Simulation summary

We ran ωB97X-D3(BJ) on gaseous TiCl3(Me-amd) (name: trichloro(N,N'-dimethylacetamidinato)titanium) and found that its minimum Cl-Ti-N angle is 88 degrees, its largest angle subtended at Ti by Cl and N is 147 degrees and its angle N-Ti-N is 64 degrees.